First-principles data

crystal; symmetry; case; functional; remark; smallest-magnitude ¹¹⁹Sn A-tensor principal component [MHz]; principal ¹¹⁹Sn hyperfine coupling constant of intermediate magnitude [MHz]; principal ¹¹⁹Sn hyperfine coupling constant of largest magnitude [MHz]
rutile SnO2; -; Ga_Sn–In_Sn center, charge -1, spin 1/2, about Cs symmetry, nucleus: Sn with 6 O at 2.01 to 2.16 Å, 2.16 Å from the atom with the most spin; HSE06; the isotropic part lacks core polarization; 131; 136; 154
quartz (SiO2); No. 154; Sn_Si–Sn_Si center, charge -1, spin 1/2, about C1 symmetry, nucleus: Sn with 4 O at 1.93 to 1.97 Å, part of the defect, 1.97 Å from the atom with the most spin; HSE06; "a lower, rearranged state exists; the isotropic part lacks core polarization"; -2141; -2169; -2347